Computed values

Compound  Space group  System  Functional  Electronic band gap used (HSE06 hybrid functional, spin-orbit effects included) [eV]
Ca₅Sb₂Te₂  Cmce, #64  -  r2SCAN's bands fitted to HSE06's (with spin-orbit coupling)  1.06
Sn₄AlGaK₂  P2₁, #4  temperature: 900, bands: hse06, carriers: electrons, doping: 19  r2SCAN's bands fitted to HSE06's (with spin-orbit coupling)  0.82
ScAgSe₂  P3̄m1, #164  -  r2SCAN's bands fitted to HSE06's (with spin-orbit coupling)  1.43
MoWTe₄  Pmma, #51  temperature: 600, bands: hse06, carriers: holes, doping: 19  r2SCAN's bands fitted to HSE06's (with spin-orbit coupling)  1.14
ZnCdO₂  P3m1, #156  -  r2SCAN's bands fitted to HSE06's (with spin-orbit coupling)  1.48
Se2S  P21/c  temperature: 900, bands: hse06, carriers: electrons, doping: 19  r2SCAN's bands fitted to HSE06's (with spin-orbit coupling)  2.24
cinnabar (mercury sulfide)  P3₁21, #152  temperature: 900, bands: hse06, carriers: electrons, doping: 19  r2SCAN's bands fitted to HSE06's (with spin-orbit coupling)  2.20
As₂Te₂Se  P2₁/c, #14  temperature: 600, bands: hse06, carriers: electrons, doping: 19  r2SCAN's bands fitted to HSE06's (with spin-orbit coupling)  1.08
Tl₄Si₂Te₅Se  C2, #5  -  r2SCAN's bands fitted to HSE06's (with spin-orbit coupling)  0.83
RbBaYWO6  F-43m  temperature: 900, bands: hse06, carriers: electrons, doping: 19  r2SCAN's bands fitted to HSE06's (with spin-orbit coupling)  3.92
Pb₄CaSe₅  R3̄m, #166  -  r2SCAN's bands fitted to HSE06's (with spin-orbit coupling)  0.51
SnLi₆GeSb₆Te₁₄  R3, #146  temperature: 600, bands: hse06, carriers: electrons, doping: 19  r2SCAN's bands fitted to HSE06's (with spin-orbit coupling)  0.79